Calculated properties

crystal  case  theory  remark  result
gaseous Pt(CO)2(thf)  name: dicarbonyl(tetrahydrofuran)platinum  binary-encounter-Bethe (BEB) theory on G0W0 levels//ωB97X-D3(BJ)  not checked against measurements  electron-impact ionization rate coefficient (Maxwellian electrons, kT = 2 eV) 9.5e-16 m³/s; electron-impact ionization rate coefficient (Maxwellian electrons, kT = 3 eV) 6.4e-15 m³/s; electron-impact ionization rate coefficient (Maxwellian electrons, kT = 5 eV) 3.7e-14 m³/s; electron-impact ionization rate coefficient (Maxwellian electrons, kT = 10 eV) 1.8e-13 m³/s
gaseous SnF  name: tin monofluoride  binary-encounter-Bethe (BEB) theory on G0W0 levels//ωB97X-D3(BJ)  not checked against measurements  electron-impact ionization rate coefficient (Maxwellian electrons, kT = 2 eV) 6.7e-16 m³/s; electron-impact ionization rate coefficient (Maxwellian electrons, kT = 3 eV) 3.1e-15 m³/s; electron-impact ionization rate coefficient (Maxwellian electrons, kT = 5 eV) 1.3e-14 m³/s; electron-impact ionization rate coefficient (Maxwellian electrons, kT = 10 eV) 5e-14 m³/s
gaseous CH2OMe  name: methoxymethyl radical  binary-encounter-Bethe (BEB) theory on G0W0 levels//ωB97X-D3(BJ)  not checked against measurements  electron-impact ionization rate coefficient (Maxwellian electrons, kT = 2 eV) 2.6e-16 m³/s; electron-impact ionization rate coefficient (Maxwellian electrons, kT = 3 eV) 1.6e-15 m³/s; electron-impact ionization rate coefficient (Maxwellian electrons, kT = 5 eV) 9.4e-15 m³/s; electron-impact ionization rate coefficient (Maxwellian electrons, kT = 10 eV) 4.9e-14 m³/s
gaseous Ru(PhEt)(cod)  name: (1,5-cyclooctadiene)(ethylbenzene)ruthenium  binary-encounter-Bethe (BEB) theory on Hartree-Fock orbitals with an ωB97M-V threshold  not checked against measurements  electron-impact ionization rate coefficient (Maxwellian electrons, kT = 2 eV) 2.4e-15 m³/s
gaseous InClBr2  name: dibromochloroindium  binary-encounter-Bethe (BEB) theory on G0W0 levels//ωB97X-D3(BJ)  not checked against measurements  electron-impact ionization rate coefficient (Maxwellian electrons, kT = 2 eV) 3.8e-16 m³/s; electron-impact ionization rate coefficient (Maxwellian electrons, kT = 3 eV) 3.5e-15 m³/s; electron-impact ionization rate coefficient (Maxwellian electrons, kT = 5 eV) 2.3e-14 m³/s; electron-impact ionization rate coefficient (Maxwellian electrons, kT = 10 eV) 1.2e-13 m³/s
gaseous Al(SiH3)2  name: bis(silyl)aluminium  binary-encounter-Bethe (BEB) theory on G0W0 levels//ωB97X-D3(BJ)  not checked against measurements  electron-impact ionization rate coefficient (Maxwellian electrons, kT = 2 eV) 1e-15 m³/s; electron-impact ionization rate coefficient (Maxwellian electrons, kT = 3 eV) 6e-15 m³/s; electron-impact ionization rate coefficient (Maxwellian electrons, kT = 5 eV) 3.1e-14 m³/s; electron-impact ionization rate coefficient (Maxwellian electrons, kT = 10 eV) 1.3e-13 m³/s
gaseous ZnCl2(C2H4)  name: dichloro(ethylene)zinc  binary-encounter-Bethe (BEB) theory on G0W0 levels//ωB97X-D3(BJ)  not checked against measurements  electron-impact ionization rate coefficient (Maxwellian electrons, kT = 2 eV) 2.8e-16 m³/s; electron-impact ionization rate coefficient (Maxwellian electrons, kT = 3 eV) 2.6e-15 m³/s; electron-impact ionization rate coefficient (Maxwellian electrons, kT = 5 eV) 1.8e-14 m³/s; electron-impact ionization rate coefficient (Maxwellian electrons, kT = 10 eV) 1e-13 m³/s
gaseous InCp  name: (cyclopentadienyl)indium  binary-encounter-Bethe (BEB) theory on G0W0 levels//ωB97X-D3(BJ)  not checked against measurements  electron-impact ionization rate coefficient (Maxwellian electrons, kT = 2 eV) 1e-15 m³/s; electron-impact ionization rate coefficient (Maxwellian electrons, kT = 3 eV) 6.1e-15 m³/s; electron-impact ionization rate coefficient (Maxwellian electrons, kT = 5 eV) 3.1e-14 m³/s; electron-impact ionization rate coefficient (Maxwellian electrons, kT = 10 eV) 1.3e-13 m³/s
gaseous FeBr2(CO)  name: dibromo(carbonyl)iron  binary-encounter-Bethe (BEB) theory on G0W0 levels//ωB97X-D3(BJ)  not checked against measurements  electron-impact ionization rate coefficient (Maxwellian electrons, kT = 2 eV) 4.5e-16 m³/s; electron-impact ionization rate coefficient (Maxwellian electrons, kT = 3 eV) 3.6e-15 m³/s; electron-impact ionization rate coefficient (Maxwellian electrons, kT = 5 eV) 2.2e-14 m³/s; electron-impact ionization rate coefficient (Maxwellian electrons, kT = 10 eV) 1.1e-13 m³/s
gaseous RuF(CO)  name: carbonylfluororuthenium  binary-encounter-Bethe (BEB) theory on G0W0 levels//ωB97X-D3(BJ)  not checked against measurements  electron-impact ionization rate coefficient (Maxwellian electrons, kT = 2 eV) 2.6e-16 m³/s; electron-impact ionization rate coefficient (Maxwellian electrons, kT = 3 eV) 2e-15 m³/s; electron-impact ionization rate coefficient (Maxwellian electrons, kT = 5 eV) 1.3e-14 m³/s; electron-impact ionization rate coefficient (Maxwellian electrons, kT = 10 eV) 6.5e-14 m³/s
gaseous Te(OEt)2  name: diethoxotellurium  binary-encounter-Bethe (BEB) theory on G0W0 levels//ωB97X-D3(BJ)  not checked against measurements  electron-impact ionization rate coefficient (Maxwellian electrons, kT = 2 eV) 8.1e-16 m³/s; electron-impact ionization rate coefficient (Maxwellian electrons, kT = 3 eV) 5.3e-15 m³/s; electron-impact ionization rate coefficient (Maxwellian electrons, kT = 5 eV) 3.1e-14 m³/s; electron-impact ionization rate coefficient (Maxwellian electrons, kT = 10 eV) 1.5e-13 m³/s
gaseous Ta(OH)2  name: dihydroxotantalum  binary-encounter-Bethe (BEB) theory on G0W0 levels//ωB97X-D3(BJ)  not checked against measurements; a ground state's spin is unsure  electron-impact ionization rate coefficient (Maxwellian electrons, kT = 2 eV) 1.5e-15 m³/s; electron-impact ionization rate coefficient (Maxwellian electrons, kT = 3 eV) 6.7e-15 m³/s; electron-impact ionization rate coefficient (Maxwellian electrons, kT = 5 eV) 2.7e-14 m³/s; electron-impact ionization rate coefficient (Maxwellian electrons, kT = 10 eV) 9.8e-14 m³/s
gaseous Te(OiPr)2  name: diisopropoxotellurium  binary-encounter-Bethe (BEB) theory on Hartree-Fock orbitals with an ωB97M-V threshold  not checked against measurements  electron-impact ionization rate coefficient (Maxwellian electrons, kT = 2 eV) 7.7e-16 m³/s; electron-impact ionization rate coefficient (Maxwellian electrons, kT = 3 eV) 5.1e-15 m³/s; electron-impact ionization rate coefficient (Maxwellian electrons, kT = 5 eV) 3e-14 m³/s; electron-impact ionization rate coefficient (Maxwellian electrons, kT = 10 eV) 1.5e-13 m³/s
gaseous Mo(EtCp)2  name: bis(ethylcyclopentadienyl)molybdenum  binary-encounter-Bethe (BEB) theory on G0W0 levels//ωB97X-D3(BJ)  not checked against measurements  electron-impact ionization rate coefficient (Maxwellian electrons, kT = 2 eV) 3.8e-15 m³/s; electron-impact ionization rate coefficient (Maxwellian electrons, kT = 3 eV) 1.9e-14 m³/s; electron-impact ionization rate coefficient (Maxwellian electrons, kT = 5 eV) 8.6e-14 m³/s; electron-impact ionization rate coefficient (Maxwellian electrons, kT = 10 eV) 3.6e-13 m³/s
gaseous Bi(OMe)3  name: trimethoxobismuth  binary-encounter-Bethe (BEB) theory on Hartree-Fock orbitals with an ωB97M-V threshold  not checked against measurements  electron-impact ionization rate coefficient (Maxwellian electrons, kT = 2 eV) 3.4e-16 m³/s; electron-impact ionization rate coefficient (Maxwellian electrons, kT = 3 eV) 2.9e-15 m³/s; electron-impact ionization rate coefficient (Maxwellian electrons, kT = 5 eV) 2e-14 m³/s
gaseous W(CO)4(PMe3)  name: tetracarbonyl(trimethylphosphine)tungsten  binary-encounter-Bethe (BEB) theory on G0W0 levels//ωB97X-D3(BJ)  not checked against measurements  electron-impact ionization rate coefficient (Maxwellian electrons, kT = 2 eV) 2e-15 m³/s; electron-impact ionization rate coefficient (Maxwellian electrons, kT = 3 eV) 1.1e-14 m³/s; electron-impact ionization rate coefficient (Maxwellian electrons, kT = 5 eV) 5.2e-14 m³/s; electron-impact ionization rate coefficient (Maxwellian electrons, kT = 10 eV) 2.4e-13 m³/s